[r2SCAN] Zr₂PdH₂ (No. 139): frequency of the highest optical mode at q = 0 neglecting LO–TO splitting = 1178 cm⁻¹, min. optical phonon freq. = 126 cm⁻¹, in-phase vibration frequency of H and its periodic replicas = 1117 cm⁻¹
[r2SCAN] BaSn₃ (No. 194): frequency of the highest optical mode at q = 0 neglecting LO–TO splitting = 146 cm⁻¹, min. optical phonon freq. = 53 cm⁻¹, in-phase vibration frequency of Ba and its periodic replicas = 75 cm⁻¹
[r2SCAN] Li₇SrAg (No. 123): frequency of the highest optical mode at q = 0 neglecting LO–TO splitting = 360 cm⁻¹, min. optical phonon freq. = 28 cm⁻¹, in-phase vibration frequency of Sr and its periodic replicas = 73 cm⁻¹
[r2SCAN+rVV10] NaAgO₂ (No. 62): frequency of the highest optical mode at q = 0 neglecting LO–TO splitting = 599 cm⁻¹
[r2SCAN] ilmenite-type ZnTiO₃: frequency of the highest optical mode at q = 0 neglecting LO–TO splitting = 705 cm⁻¹, frequency of the most intense Raman mode in the 120–400 cm⁻¹ range = 334 cm⁻¹, absolute Raman efficiency of the dominant line in the 120–400 cm⁻¹ window = 395.6 10⁻⁹ per cm and steradian, total Raman efficiency S_tot in the 120–400 cm⁻¹ window without LO lines = 1111.9 10⁻⁹ per cm and steradian, integrated intensity of the strongest Raman peak between 120 and 400 cm⁻¹ relative to the whole spectrum = 17 %
[r2SCAN] HgSnF₆ (No. 148): frequency of the highest optical mode at q = 0 neglecting LO–TO splitting = 589 cm⁻¹, absolute Raman efficiency of the dominant line in the 120–400 cm⁻¹ window = 44.3 10⁻⁹ per cm and steradian, total Raman efficiency S_tot in the 120–400 cm⁻¹ window without LO lines = 108.1 10⁻⁹ per cm and steradian, integrated intensity of the strongest Raman peak between 120 and 400 cm⁻¹ relative to the whole spectrum = 23 %
[r2SCAN] GdReH₄ (No. 63): frequency of the highest optical mode at q = 0 neglecting LO–TO splitting = 1880 cm⁻¹, min. optical phonon freq. = 86 cm⁻¹, in-phase vibration frequency of H and its periodic replicas = 1230 cm⁻¹
[r2SCAN] Li₂NiOsH₆ (No. 225): frequency of the highest optical mode at q = 0 neglecting LO–TO splitting = 2189 cm⁻¹, min. optical phonon freq. = -348 cm⁻¹